First-principles data

Q: What does DFT-r2SCAN give for CaCuSb (P63/mmc)?
A: The net moment is 0.00 μB per atom.

Task: estimate the r2SCAN+rVV10 result for CdRaBr4 (I41/a, No. 88).
Answer: net moment 0.00 μB per atom

Q: What does DFT-r2SCAN give for V2MnSrNa2O8 (P21/c, No. 14) (remark: the magnetic order is undecided)?
A: The net moment is 0.36 μB per atom.

Q: What does r2SCAN+U give for MnKHP3O10 (P-1, No. 2) (remark: the magnetic order is undecided)?
A: The net moment is 0.00 μB per atom.

Task: estimate the DFT-r2SCAN result for Mn5Si3-type Zr5Si3.
Answer: net moment 0.00 μB per atom

Task: estimate the DFT-r2SCAN result for Sn2Th2Sc2O3 (I4/mmm, No. 139).
Answer: net moment 0.00 μB per atom

Q: What does DFT-r2SCAN give for Pb3CdMg5 (P3m1, No. 156)?
A: The net moment is 0.00 μB per atom.

Q: What does DFT-HSE06 give for Li2BeN4H8 (I-42m, No. 121)?
A: The net moment is 0.00 μB per atom.

Task: estimate the DFT-r2SCAN result for Pd2LiF6 (P42nm, No. 102).
Answer: net moment 0.00 μB per atom

Q: What does r2SCAN+rVV10 give for Hf2NbO6Br (P1)?
A: The net moment is 0.00 μB per atom.

Q: What does DFT-r2SCAN give for Sr3SiO (Pnma, No. 62)?
A: The net moment is 0.00 μB per atom.

Q: What does DFT-PBE give for Pt3Mo (P63/mmc, No. 194)?
A: The net moment is 0.00 μB per atom.

Q: What does r2SCAN+rVV10 give for BaMg5P4 (P21/m)?
A: The net moment is 0.00 μB per atom.

Q: What does r2SCAN+rVV10 give for RuAlO4 (I41md, No. 109)?
A: The net moment is 0.00 μB per atom.

Q: What does r2SCAN+U give for HfMnRbF7 (Cm, No. 8)?
A: The net moment is 0.00 μB per atom.

Task: estimate the DFT-r2SCAN result for ordered PtGe0.5Si0.5 (Pmn21, No. 31).
Answer: net moment 0.00 μB per atom

Task: estimate the DFT-r2SCAN result for NiPu (Fd-3m, No. 227).
Answer: net moment 0.00 μB per atom

Q: What does DFT-PBE give for Ta2PdSe6 (C2/m, No. 12)?
A: The net moment is 0.00 μB per atom.

Q: What does DFT-r2SCAN give for La3Cr3O8 (Pmmm)?
A: The net moment is 0.00 μB per atom.

Task: estimate the DFT-PBE result for Mg2Ni6B (Fm-3m).
Answer: net moment 0.00 μB per atom

Task: estimate the DFT-PBE result for Au4Tm3 (R-3, No. 148) (remark: 4f moments left out).
Answer: net moment 0.00 μB per atom

Task: estimate the DFT-r2SCAN result for Co3GeSi2 (P3, No. 143).
Answer: net moment 0.00 μB per atom

Q: What does r2SCAN+rVV10 give for Pd5Cl14 (C2/m, No. 12)?
A: The net moment is 0.00 μB per atom.

Q: What does DFT-r2SCAN give for PtRa (P63/mmc, No. 194)?
A: The net moment is 0.00 μB per atom.

Q: What does DFT-r2SCAN give for AgLaAs2 (P4/nmm, No. 129)?
A: The net moment is 0.00 μB per atom.

Task: estimate the DFT-r2SCAN result for Cu4MgSi (F-43m, No. 216).
Answer: net moment 0.00 μB per atom

Q: What does r2SCAN+rVV10 give for Re3Te2Cl5 (I-4)?
A: The net moment is 0.00 μB per atom.

Task: estimate the r2SCAN+rVV10 result for InBa2O3F (P4/nmm, No. 129).
Answer: net moment 0.00 μB per atom

Task: estimate the r2SCAN+rVV10 result for NdLi2Te2 (P-3m1, No. 164) (remark: 4f moments left out).
Answer: net moment 0.00 μB per atom

Q: What does DFT-r2SCAN give for Au2Pd5La (P4/mmm, No. 123)?
A: The net moment is 0.00 μB per atom.

Task: estimate the rev-vdW-DF2 result for Cs2Se (Cmce, No. 64).
Answer: net moment 0.00 μB per atom

Task: estimate the DFT-PBE result for Cr2BaP2 (I4/mmm, No. 139).
Answer: net moment 0.00 μB per atom